Computed values

Within PET-OMAD-S (machine-learned potential), PdCu2Au2 [C2/m, monoclinic] is found to have a bulk modulus of 167 GPa.
Within PET-OMat-S (machine-learned potential), a neutral aluminum-site vacancy (V_{Al}) (11-fold site) in RhAl6Ge2 [P31m, trigonal] (pure-element reservoirs, 54-atom supercell) is found to have a defect formation energy of 0.36 eV.